crystal & space group & case & functional & binding energy of one added H atom [eV] & volume that one added H atom takes up [Å³] & change of the cell's net moment with one H atom added [μB] \\
\hline
Cu$_{11}$Sb$_3$ & No. 38 & hydrogen at an interstitial site (H$_\text{i}$) & r2SCAN meta-GGA & -0.35 & 4.6 & 0.00 \\
GdNiGa4 & Cmcm & interstitial H & r2SCAN meta-GGA & -0.44 & 4.9 & 0.02 \\